Simulation summary

Ti2V3C4 [C2/m] | the RPA on the volume (on r2SCAN's orbitals) | V_0 (RPA) 10.32 Å³/atom